Simulation summary

The (1 1 0) surface plane of cubic Ni20GaSn2B6 in Fm-3m, no. 225 (non-spin-polarized) was studied in r²SCAN, where its E_vac − EF equals 4.7 eV.
Within RPBE, the (1 0 1) surface plane of CuAl2-type diiron boride (slab: large) is found to have a RPBE-calculated oxygen adsorption energy ΔE_O* of -0.80 eV.
rhombohedral Zr3Co11Cd2B2 in R-3m, no. 166 was studied in r²SCAN, where its shear modulus G equals 48 GPa and its modulus of elasticity in tension equals 132 GPa.
WSi2N4 in P-6m2 was studied in HSE, where its computed minimum direct band gap equals 2.85 eV and its computed band gap with SOC equals 2.49 eV.
Within r²SCAN, tetragonal TaCo2Ru in P4/mmm, no. 123 is found to have a shear modulus G of 124 GPa and a modulus of elasticity in tension of 313 GPa.
Within r²SCAN, monoclinic ThBPO3N2 in P21/c, no. 14 is found to have a shear modulus G of 89 GPa and a modulus of elasticity in tension of 229 GPa.
cubic Nb15TcC16 in Im-3m, no. 229 was studied in r²SCAN, where its shear modulus G equals 208 GPa and its modulus of elasticity in tension equals 512 GPa.
tetragonal ZnGa2GeN4 in P-42m, no. 111 (ion: Cu, by: interstitial, directions: 1) was studied in a search for hops corrected in HSE06 (with a learned potential, which alone relaxed some or all structures), where its HSE06 migration barrier of interstitial Cu along the lowest-energy path equals 1.33 eV.
A neutral Ni vacancy in Ni9Al4Si12 in F-43m (Ni-rich) was studied in r²SCAN, where its defect formation energy equals -0.3 eV.
monoclinic copper metasilicate (CuSiO3) in C2/m, no. 12 was studied in r2SCAN+U+rVV10, where its max. atomic moment equals 0.73 Bohr magnetons, its volume magnetization μ0M equals 0.04 T and its energetic preference for ferromagnetism over the lowest-lying alternative ordering equals -1 meV per magnetic atom.
Within r2SCAN+rVV10, AgAl3As2Te2 in P-4m2 is found to have a shear modulus G of 25 GPa and a modulus of elasticity in tension of 66 GPa.
Within r²SCAN, the (111) surface of LiWO3 in P-1 is found to have a specific surface energy of 0.3 J m-2.